{"formula": "ordered InP₀.₈₇₅As₀.₁₂₅", "sg": "Cm, No. 8", "case": "biaxially strained by -1% in the (010) plane", "xc": "GFN1-xTB (tight binding)", "ΔE vs. the undeformed cell [meV atom⁻¹]": 1.779, "average in-plane stress (tensile positive) [GPa]": -1.070}
{"formula": "CdZnSSe", "sg": "Pmc21", "case": "+2.4% uniaxial strain along [010], other dimensions held", "xc": "DFT-PBEsol", "ΔE vs. the undeformed cell [meV atom⁻¹]": 3.453, "σ_uniaxial (tensile > 0) [GPa]": 2.205}
{"formula": "CMgSeSn", "sg": "R3m, No. 160", "case": "uniaxial strain ∥ [112̄0]: -2.4%", "xc": "DFT-PBEsol", "ΔE vs. the undeformed cell [meV atom⁻¹]": 2.770, "σ_uniaxial (tensile > 0) [GPa]": -1.755}
{"formula": "InAlSb2", "sg": "P3m1", "case": "+2.4% biaxial strain in the (0001) plane", "xc": "SevenNet-0 (machine-learned potential)", "ΔE vs. the undeformed cell [meV atom⁻¹]": 7.913, "average in-plane stress (tensile positive) [GPa]": 1.604}